crystal, symmetry, system, theory, remark, result
Bi₃SbS₂Te₄, No. 160, "(0001) plane strained biaxially by -3.6%, remaining dimensions unchanged", rev-vdW-DF2, doubtful: two programs disagree under rev-vdW-DF2, strain energy Es 27.18 meV per atom
Cd₂OTe, No. 122, -, HSE06, -, calculated E_gap 0.46 eV
Sn₂Ge₃S₂Se₃, No. 160, -, r²SCAN, -, a-axis lattice constant 3.951 Å; unit-cell parameter c 54.37 Å; density 5.125 g/cm3; mean nearest-neighbour distance 2.662 Å
Cd₂Pb₃Sn₃S₈, No. 25, under uniaxial strain of +1.5% in the [100] direction, r²SCAN, -, first-shell Sn bond distance (max.) 3.188 Å; mean lateral strain ε_lat -0.463 %
Cd₃AsCl₃, No. 6, -, r²SCAN, -, E_f -0.91 eV atom⁻¹
Mo₃SSe₅, No. 8, (001)-plane biaxial strain: +0.75%, rev-vdW-DF2, -, volume per atom 20.3 A^3/atom
In₂VAsO₈, No. 82, -, r²SCAN, -, E_f -1.94 eV atom⁻¹
CuReO₄, No. 110, -, PBEsol, doubtful, electron effective mass m* 5.36 m0
Ti₃WSe₃Te₅, No. 156, -, rev-vdW-DF2, -, E_f -0.61 eV atom⁻¹
RbGdSeS, No. 10, -, LDA+U+SOC, doubtful, electron effective mass m* 0.47 m0
CaPdCuGa2, I-4m2, at 2.5 GPa, PBEsol, doubtful: it relaxed to a cell whose proportions differ from the given one's by over 8%, DOS within ~0.2 eV of EF 0.508 states/eV per atom
Sc₂Ga₄AlInO₁₂, No. 5, under uniaxial strain of -1% in the [100] direction, r²SCAN, -, "strain energy Es 0.688 meV per atom; σ (uniaxial, tension positive) -1.737 GPa"